First-principles data

When an ordered alloy with In on 1 of 6 Ga sites in GaN [P63mc] (wurtzite structure, neutral Ga5InN6 cell of symmetry P31m, in tension along [0001], other stresses relaxed) is calculated with r²SCAN, the dilatation at 1% applied strain in tension is 0.6 %, the dilatation at 2.5% applied strain in tension is 1.5 %, the dilatation at 5% applied strain in tension is 3.2 %, the dilatation at 7.5% applied strain in tension is 5.0 %, the dilatation at 10% applied strain in tension is 6.9 % and the dilatation at 12.5% applied strain in tension is 9.2 %.
When the 82° asymmetrical (-5 5 -6)//(2 1 -1) grain boundary of CuAl2 (θ phase) is calculated with PBEsol + Landauer transport (remark: the same calculation in r2SCAN missed its lab check on pure metals' clean boundaries), the resistance-area product is 0.606 fΩ m², the mean electron reflection probability for incidence from the (-5 5 -6) grain is 38.9 %, the mean electron reflection probability for incidence from the (2 1 -1) grain is 36.7 % and the Landauer conductance divided by cross-sectional area is 0.6238 ×10¹⁵ S/m².
We ran LAK + Boltzmann transport with a constant mean free path on ScCo2Si2 [I4/mmm] (r2SCAN structure) (remark: the same calculation in r2SCAN missed its lab check) and found that its Hall carrier concentration nH at 295 K (from the magnitude of the mean RH) is 2.70 ×10²² cm⁻³ and its carrier Hall mobility normalised to a mean free path of 1 nm at 295 K is 1.58 cm²/Vs.
We ran r2SCAN molecular dynamics on one impact of a neutral 4 eV Xe atom on clean (111) surface of platinum (angle to normal: 45°, impact parameters: 1.08 Å and 1.87 Å (two top-layer Pt atoms), slab temperature: 0 K, depth origin: topmost host atom, positive downward) (remark: one trajectory, not a mean) and found that its projectile depth d(t = 161.1 fs) is -1.97 angstrom, its projectile depth d(t = 173.1 fs) is -1.99 angstrom, its projectile depth d(t = 245.1 fs) is -2.68 angstrom, its projectile depth d(t = 281.1 fs) is -3.14 angstrom, its projectile depth d(t = 317.1 fs) is -3.59 angstrom and its projectile depth d(t = 389.1 fs) is -4.48 angstrom.
We ran HSE06 on the H interstitial complexed with substitutional Zn on the Al site in aluminium nitride (lowest-energy configuration for each charge state) (remark: the pair may not be bound; not checked against measurements) and found that its min eig(Pij), elastic dipole tensor, q = -2, EF − E_VBM = 0 (positive for expansion) is 2.3 eV, its intermediate principal value of the force dipole tensor (elastic dipole, positive for dilation of the crystal) in the -2 charge state, EF at the valence band top is 16.8 eV and its highest elastic dipole principal value for the defect with charge -2, Fermi level at the top of the valence band (expansion positive) is 17.0 eV.
When gaseous CHF3 (name: trifluoromethane) is calculated with CCSD(T)//ωB97X-D3(BJ), the vertical ionization energy is 14.98 eV and the IP_ad is 13.70 eV.
When an O atom (bonded to 2 In and 2 Zn at 1.95 to 2.40 Å) in amorphous 5:1:6 indium-gallium-zinc oxide (defect-free, melt-quenched sample 1) is calculated with LAK on r2SCAN geometries (remark: such values missed their lab check; a learned potential made the glass), the ¹⁷O C_Q is 3.92 MHz.
We ran harmonic transition-state theory on optB88-vdW//rev-vdW-DF2 on CH2CH* dissociation to CH2C* + H* at the (110) surface of tungsten (remark: the same calculation in rev-vdW-DF2 missed its lab check on barriers) and found that its log10(kf/s⁻¹) at 200 °C is 7.1, its log10(kf/s⁻¹) at 300 °C is 8.3, its log10(kf/s⁻¹) at 400 °C is 9.1 and its base-10 logarithm of the per-site reverse rate constant in s⁻¹ at 300 °C and unit coverages is 5.8.